First-principles data

Within r2SCAN, the (100) surface of Rh2Sb (space group Pnma) (5.7 Å film) is found to have a calculated bandgap energy of 0.00 eV.
The (11-20) face of BeZnS2 (space group Cm, No. 8) (5.4 Å thick film) was studied in HSE06, where its calculated bandgap energy equals 3.47 eV.